Calculated properties

Calculations on Sr-substituted polar orthorhombic HfO2 with Sr on 3.12% of cation sites and 1.56% of the O sites vacant to compensate it ((001) film at -1% biaxial strain, one quasi-random Hf31SrO63 cell) with r2SCAN+rVV10 yield a mass per unit volume of 10.454 g/cm3 and an effective polar optical phonon frequency of 316 cm-1.
Calculations on HfO2:Ti (6.25 cat%) in the monoclinic P21/c phase (clamped to the polar phase's (001) plane at -1% biaxial strain, in its own lowest orientation, one quasi-random Hf30Ti2O64 cell) with r2SCAN+rVV10 yield a mass per unit volume of 10.075 g/cm3 and an effective polar optical phonon frequency of 350 cm-1.
Calculations on GaN (wurtzite), Ca content 8.33% and Hf content 8.33% of cation sites (stress-free, one quasi-random Ga40Ca4Hf4N48 cell) with r2SCAN+rVV10 yield a mass per unit volume of 6.231 g/cm3, an effective frequency of polar phonons polarized perpendicular to c of 525 cm-1 and an effective polar phonon frequency parallel to c of 475 cm-1.
Calculations on monoclinic (P21/c) Hf0.5Zr0.5O2 with Ba on 6.25% of the cation sites and compensating vacancies on 3.12% of the O sites (clamped to the polar phase's (111) plane at +2% biaxial strain, in its own lowest orientation, one quasi-random Hf15Zr15Ba2O62 cell) with r2SCAN+rVV10 yield a mass per unit volume of 8.058 g/cm3 and an effective polar optical phonon frequency of 328 cm-1.
Calculations on wurtzite AlN with Ga on 33.3% of the cation sites (stress-free, one quasi-random Al32Ga16N48 cell) with r2SCAN+rVV10 yield a mass per unit volume of 4.292 g/cm3, an effective frequency of polar phonons polarized perpendicular to c of 635 cm-1 and an effective polar phonon frequency parallel to c of 594 cm-1.
With r2SCAN+rVV10, we obtain for wurtzite Al0.75Sc0.25N doped with Mg on 18.8% of cation sites and charge-compensated by vacancies on 6.25% of the N sites (stress-free, one quasi-random Al27Sc12Mg9N45 cell) a mass per unit volume of 3.178 g/cm3, an effective frequency of polar phonons polarized perpendicular to c of 588 cm-1 and an effective polar phonon frequency parallel to c of 387 cm-1.
Calculations on ZrO2:Ce (12.5 cat%) in the monoclinic P21/c phase (stress-free, one quasi-random Zr28Ce4O64 cell) with r2SCAN+rVV10 yield a mass per unit volume of 5.932 g/cm3 and an effective polar optical phonon frequency of 330 cm-1.
With DFT-PBEsol, we obtain for random substitution of ruthenium by chlorine in RuAl (space group Pm-3m) (12% of Ru sites, equivalent to 6.1 per 100 total lattice sites) (remark: many defects may have changed form on relaxing) a mass per unit volume of 7.29 g/cm3 and a ΔV/V_0 vs. the defect-free crystal with equal site count (uncertainty ≥ 0.5 percentage points) of 3.6 %.
Calculations on solid Pt(C8H5F3NO)2 (C8H5F3NO has SMILES [O-]C(=Cc1ccccn1)C(F)(F)F) (molecular crystal, space group P-1, 2 formula units per primitive cell) with rev-vdW-DF2 yield a volumetric mass density of 2.407 g/cm3.
Calculations on P21/c monoclinic Hf0.5Zr0.5O2 with cation-site Nb (6.25%) and anion-site N (3.12%) (stress-free, one quasi-random Hf15Zr15Nb2O62N2 cell) with r2SCAN+rVV10 yield a mass per unit volume of 7.881 g/cm3 and an effective polar optical phonon frequency of 350 cm-1.
Calculations on tetragonal (P42/nmc) Hf0.5Zr0.5O2 with Al on 12.5% of the cation sites and compensating vacancies on 3.12% of the O sites (clamped to the polar phase's (001) plane at -2% biaxial strain, in its own lowest orientation, one quasi-random Hf14Zr14Al4O62 cell) with r2SCAN+rVV10 (remark: the tetragonal cell is distorted, and is tetragonal only on average) yield a mass per unit volume of 7.803 g/cm3 and an effective polar optical phonon frequency of 278 cm-1.
Calculations on solid C8H20Sb2 (SMILES C[CH2][Sb]([CH2]C)[Sb]([CH2]C)[CH2]C) (molecular crystal, space group P-1, 2 formula units per primitive cell) with rev-vdW-DF2 (remark: the crystal's bond lengths may be wrong, to judge by measurements) yield a volumetric mass density of 2.025 g/cm3 and a lowest Γ-point optical phonon wavenumber of 31 cm-1.